Computed values

Formula; System; Theory; Remark; Result
dissociation of adsorbed H2 into 2 adsorbed H atoms on Ir(111) at a F precoverage of 7.8 nm⁻²; slab area 1.03 × 10⁻¹⁴ cm² per cell; r2SCAN+rVV10//rev-vdW-DF2; the same calculation in rev-vdW-DF2 missed its lab check on clean surfaces' barriers; "activation barrier for the back reaction starting from separately adsorbed products 0.24 eV; energy of the activated complex relative to the reactant in the gas phase -0.90 eV"
surface reaction CH3CH2OH(ads) + F(ads) → CH3CH2O(ads) + HF(ads) on Mo(110) bearing 10.7 preadsorbed F per nm²; slab area 1.12 × 10⁻¹⁴ cm² per cell; r2SCAN+rVV10//rev-vdW-DF2; "the same calculation in rev-vdW-DF2 missed its lab check on clean surfaces' barriers; an adsorbed state may be short-lived; the layer has a lower arrangement that the search missed"; activation barrier for the back reaction starting from separately adsorbed products 0.84 eV
elementary step NH* → H* + N* on C/Rh(111) (C precoverage 4.0 nm⁻²); slab area 1.01 × 10⁻¹⁴ cm² per cell; r2SCAN+rVV10//rev-vdW-DF2; "the same calculation in rev-vdW-DF2 missed its lab check on clean surfaces' barriers; the slab's lower magnetic state isn't used"; "activation barrier for the back reaction starting from separately adsorbed products 0.92 eV; coverage-induced shift of the transition-state energy from its clean-surface value, both relative to the gas phase 0.41 eV"
H2* dissociation to 2 H* on C2H5/Ru(10-15) at a coverage of 5.9 C2H5/nm²; slab area 1.35 × 10⁻¹⁴ cm² per cell; RPBE//rev-vdW-DF2; "the layer rearranges into a lower form than its reference; the barrier may be too high, as the path starts above the reactants' lowest state; counts from the reactant's rearranged layer; the top may be too high, as its layer is in a higher form than the reactant's; the search may have missed a lower arrangement of the layer"; activation barrier for the back reaction starting from separately adsorbed products 1.68 eV
reaction Co(CH2CHCH2)(CO)3* → Co(CH2CHCH2)(CO)2* + CO* on Co/Si-terminated CoSi(100) precovered with 3.8 CO per nm²; slab area 1.56 × 10⁻¹⁴ cm² per cell; rev-vdW-DF2; "this method missed its lab check on clean surfaces' barriers; an adsorbed state may be short-lived; the barrier may be too high, as the path starts above the reactants' lowest state; an earlier saddle may be higher"; activation barrier for the back reaction starting from separately adsorbed products 2.38 eV
reaction MoCl* → Mo* + Cl* on Si-terminated tetragonal MoSi2(112) precovered with 7.3 Si per nm²; slab area 1.24 × 10⁻¹⁴ cm² per cell; RPBE//rev-vdW-DF2; "the surface itself rearranges; the layer rearranges into a lower form than its reference; the saddle has no imaginary mode on a rigid slab; the layer rearranges into a higher form than its reference, and a lower one may exist; the search may have missed a lower arrangement of the layer; the products may have a lower form, or attract"; activation barrier for the back reaction starting from separately adsorbed products 0.36 eV
reaction NH* + O* → OH* + N* on Si-terminated CoSi2(111) precovered with 5.4 SiCl per nm²; slab area 1.12 × 10⁻¹⁴ cm² per cell; optB88-vdW//rev-vdW-DF2; "the same calculation in rev-vdW-DF2 missed its lab check on clean surfaces' barriers; the products may have a lower form, or attract; only an estimate, as no saddle converged; the top lies below the separated reactants or products"; activation barrier for the back reaction starting from separately adsorbed products -0.23 eV
reaction ScBr* → Sc* + Br* on Al/Sc-terminated Al3Sc(111) precovered with 12.1 N per nm²; slab area 1.16 × 10⁻¹⁴ cm² per cell; RPBE//rev-vdW-DF2; "the surface itself rearranges; the layer rearranges into a higher form than its reference, and a lower one may exist; the layer rearranges into a lower form than its reference; an adsorbed state may be short-lived; the layer has a lower arrangement that the search missed; the barrier may be too high, as the path starts above the reactants' lowest state; the saddle has no imaginary mode on a rigid slab; may include a further rebuilding of the surface"; activation barrier for the back reaction starting from separately adsorbed products 0.94 eV
dissociation of Si2H6* into SiH3SiH2* and H* on the Si-terminated C54 TiSi2(111) surface precovered with 10.3 Cl atoms/nm²; slab area 1.36 × 10⁻¹⁴ cm² per cell; optB88-vdW//rev-vdW-DF2; "the same calculation in rev-vdW-DF2 missed its lab check on clean surfaces' barriers; the surface itself rearranges; the layer rearranges into a lower form than its reference; an adsorbed state may be short-lived; the layer rearranges into a higher form than its reference, and a lower one may exist; the layer has a lower arrangement that the search missed; the barrier may be too high, as the path starts above the reactants' lowest state; counts from the reactant's rearranged layer; the top may be too high, as its layer is in a higher form than the reactant's; may include a further rebuilding of the surface"; activation barrier for the back reaction starting from separately adsorbed products 1.93 eV
reaction Ni(Me-amd)* → Ni* + Me-amd* on Al/Ni-terminated NiAl(110) precovered with 4.3 CN per nm²; 0.94 nm² cell, Me-amd: N,N'-dimethylacetamidinate; optB88-vdW//rev-vdW-DF2; "the same calculation in rev-vdW-DF2 missed its lab check on clean surfaces' barriers; the layer rearranges into a higher form than its reference, and a lower one may exist; the saddle has no imaginary mode on a rigid slab; the search may have missed a lower arrangement of the layer"; activation barrier for the back reaction starting from separately adsorbed products 0.61 eV
surface reaction C2H5(a) → C2H4(a) + H(a) on the Al termination of θ-CuAl2(001) in the presence of preadsorbed O (10.9 atoms per nm²); slab area 1.46 × 10⁻¹⁴ cm² per cell; optB88-vdW//rev-vdW-DF2; "the same calculation in rev-vdW-DF2 missed its lab check on clean surfaces' barriers; the surface itself rearranges; the layer rearranges into a higher form than its reference, and a lower one may exist; the layer has a lower arrangement that the search missed; may include a further rebuilding of the surface"; activation barrier for the back reaction starting from separately adsorbed products 0.51 eV